Simulation summary

DFT-HSE06 gives the Li interstitial (Li(i)) in α-As2Se3 (remark: this charge state isn't settled) a d_NN(Li–As) at q = -1 of 2.53 Å.
DD-PBE0 on HSE06 geometries gives Mn at the La position (MnLa) in hexagonal La2O3 (P-3m1, no. 164) (charge +1, spin 3/2, about Cs symmetry, nucleus: La with 7 O at 2.37 to 2.70 Å, 3.91 Å from the atom with the most spin, mean of 2 alike) (remark: hardly checked against measurements for such a metal; this charge is never the stable one; the isotropic part lacks core polarization) a ¹³⁹La isotropic hyperfine coupling constant of 0.26 MHz and a lanthanum-139 axial hyperfine parameter b (with A∥ = a + 2b) of -0.20 MHz.
DFT-HSE06 predicts that a V_O + NH complex near the a-HfO2/a-In2O3 interface (at a depth of 5.4 Å in amorphous HfO2 from interface 1) (remark: one site in one model; a nearby site is lower; a lower state of another sort isn't counted; a lower structure may be missing; the passivant doesn't stay bonded at the defect; includes a wider rearrangement of the stack; an unsure charge correction; its depth differs with its charge; not checked against measurements) has a NH binding energy E_b (free-radical reference, E_F at the a-In2O3 VBM, positive = bound) of 8.88 eV and a binding energy E_B w.r.t. an isolated NH radical (E_F = (E_C + E_V)/2 in a-In2O3, positive means bound) of 4.80 eV.
harmonic transition-state theory on RPBE//rev-vdW-DF2 gives the reaction AlI3* → AlI2* + I* on Al-terminated Al3Ti(110) precovered with 6.4 I per nm² (1.4 nm² cell) (remark: the layer rearranges into a higher form than its reference, and a lower one may exist; an adsorbed state may be short-lived; it may split as it lands; the layer has a lower arrangement that the search missed; the surface itself rearranges; only an estimate, as no saddle converged; may be too fast, as any rise to the separated fragments isn't counted; the reactant is unbound in this method, so this means little) a log₁₀ of the forward rate constant k_f (s⁻¹) at 200 °C of 5.2, a log₁₀ of the forward rate constant k_f (s⁻¹) at 300 °C of 6.4 and a log₁₀ of the forward rate constant k_f (s⁻¹) at 400 °C of 7.3.
r2SCAN+rVV10 gives the band of the bend of SiH bonded to Ge and two Si (2 modes per cell) beside the reacting site before the step B2H6(g) → BH3* + BH3(g) (at two bonded surface atoms (bare Ge and bare Ge)) on otherwise hydrogen-terminated Si(110) surface (supercell cross-section 1.3 nm²) an ω_harm (lowest mode of the band) of 609 cm-1 and a max. harmonic freq. in the band of 639 cm-1.
DFT-r2SCAN predicts that dissolved Ti in B2Zr (P6/mmm, no. 191) (chemical potentials bounded by the elemental phases or spontaneous vacancy formation, competing compounds not considered) (remark: not checked against measurements; may not be converged with the cell's size; this route is in doubt) has a Zr-rich equilibrium activation enthalpy of interstitial diffusion, with its most stable site as the zero of energy of 11.58 eV and a B-rich equilibrium activation enthalpy of interstitial diffusion, with its most stable site as the zero of energy of 14.78 eV.
LAK on r2SCAN geometries predicts that a Zn atom (bonded to 3 O and 1 H; to 4 O without the defect; 1.68 Å from the defect) at an O vacancy holding one H (charge -1; as H on metal; the missing O was bonded to 1 In and 3 Zn; nearest metals In at 1.6 Å, Zn at 2.0 Å, Zn at 2.0 Å, Zn at 2.2 Å and Zn at 3.1 Å) in amorphous In-Ga-Zn oxide (In:Ga:Zn = 2:1:3) (remark: such values missed their lab check; a learned potential made the glass; it may ionize in a larger cell; metals trap two of the electrons, and in HSE06 such forms are almost never as stable as charge +1) has a ⁶⁷Zn quadrupolar coupling constant C_Q of 31.1 MHz.
optB88-vdW//rev-vdW-DF2 gives the reaction cyclo[C(CH3)(O)CHCCHCH]* + O* → cyclo[C(CH3)(O)CHCCCH]* + OH* on Rh(100) (remark: not checked against measurements) a reaction energy for separately adsorbed reactants and products of 0.09 eV.
G0W0@ωB97X-D3(BJ)//ωB97X-D3(BJ) predicts that gaseous Zr(GeH3)Cl3 (name: trichloro(germyl)zirconium) (remark: not checked against measurements) has a binding energy of occupied level 1, counted from the highest, with levels of like energy grouped of 9.6 eV, a binding energy of occupied level 2, counted from the highest, with levels of like energy grouped of 12.0 eV, a binding energy of occupied level 3, counted from the highest, with levels of like energy grouped of 12.2 eV, a binding energy of occupied level 4, counted from the highest, with levels of like energy grouped of 12.6 eV, a binding energy of occupied level 5, counted from the highest, with levels of like energy grouped of 12.9 eV and a binding energy of occupied level 6, counted from the highest, with levels of like energy grouped of 13.5 eV.
DFT-r2SCAN gives a Zn atom (bonded to 5 O; to 4 O without the defect; 2.56 Å from the defect) at interstitial H (charge +1; as a hydroxyl; nearest metals Zn at 2.4 Å, Zn at 2.5 Å, Zn at 2.6 Å, Zn at 2.7 Å and In at 2.7 Å) in amorphous In-Zn oxide (In:Zn = 1:2) (remark: not checked against measurements; a learned potential made the glass; without the cell's charged background, about 0.2 eV higher per unit of positive charge; with the core hole its sign may differ) a Zn 1s binding energy shift in the initial-state approximation, relative to the Zn mean in the pristine film of -0.11 eV and an initial-state contribution to the Zn 1s binding energy shift, referenced to the same atom with no defect present of 0.07 eV.
PBEsol on rescaled r2SCAN geometries predicts that a free-standing 1.28 nm thick (100) film of NiSi (Pnma, no. 62) (20 atomic planes, both sides ending in Si 0.87 Å above the adjacent Ni plane as cut, ordered H overlayer adsorbed on the upper side at 5.4 atoms nm⁻², current in the [010] direction at 300 K) (remark: not checked against measurements) has a ballistic conductance per unit width at E − E_F = -0.2 eV of 8.84 G₀/nm, a ballistic conductance per unit width at E − E_F = -0.1 eV of 8.04 G₀/nm, a ballistic conductance per unit width at E − E_F = +0.1 eV of 8.46 G₀/nm and a ballistic conductance per unit width at E − E_F = +0.2 eV of 8.77 G₀/nm.
transition-state theory with Eckart tunneling on ωB97M-V//ωB97X-D3(BJ) gives the gas-phase reaction SiBr2(OH)2 + H2O → SiBr(OH)3 + HBr (remark: this method missed its lab check on rates; part of the path wasn't followed, so the barrier may be higher) a log10(k_∞/cm³ molecule⁻¹ s⁻¹) at 100 °C of -21.5, a log10(k_∞/cm³ molecule⁻¹ s⁻¹) at 200 °C of -20.0, a log10(k_∞/cm³ molecule⁻¹ s⁻¹) at 300 °C of -19.0 and a log10(k_∞/cm³ molecule⁻¹ s⁻¹) at 400 °C of -18.3.
HSE06 on r2SCAN geometries gives the P-4m2 phase of Si3Ge with bismuth substituted for 1.04% of its silicon atoms (3.8×10²⁰ dopants per cm³) (chemically ordered alloy, neutral supercell dopants, site coordinated by 2 Si + 2 Ge, host r2SCAN lattice constants, mm2 site symmetry, SOC neglected) (remark: not checked against measurements) a theoretical E_g (undoped host) of 0.905 eV.
DFT-PBEsol gives grain-boundary diffusion of S along the (10-12)[1-210] symmetric tilt boundary of hcp Ru (remark: the same calculation in r2SCAN missed its lab check) an E_m(S_Ru–V_Ru) along [1-210] of 2.02 eV, an E_m(S_Ru–V_Ru) along [10-1-1] of 2.61 eV, a diffusion barrier of the S interstitial or interstitialcy along [1-210] of 1.07 eV and a diffusion barrier of the S interstitial or interstitialcy along [10-1-1] of 3.44 eV.
PBEsol ΔSCF on r2SCAN+rVV10 geometries gives a surface N atom (bonded to 3 Ga, and to Al of the adsorbate; 0.1 Å above the adsorbate-free surface's top heavy atom) beside intact adsorbed AlEt3 on clean GaN(10-10) slab (θ = 1.01 nm⁻²) (remark: its lab check passed, but had no case like this; at best metastable, as a reacted form is lower) a N 1s binding energy (referenced to the vacuum level of the adsorbate-free surface, calibrated to one measured line) of 402.27 eV and a N 1s BE shift from the substrate signal of 0.19 eV.
DFT-PBEsol gives Mn migration by the interstitial mechanism in zinc-blende GaP (F-43m) (path: the lowest for long-range travel, charge +2) (remark: not checked against measurements) a lowest eigenvalue of the saddle-point elastic dipole tensor relative to the orientation-averaged ground state (positive for lattice expansion) of 1.1 eV, an intermediate principal component of the activation elastic dipole, saddle point minus orientation-averaged ground state (positive if it expands the crystal) of 2.9 eV and a maximum eigenvalue of the elastic dipole difference P_saddle − ⟨P_gs⟩, with ⟨ ⟩ the average over orientations (positive = expansive) of 2.9 eV.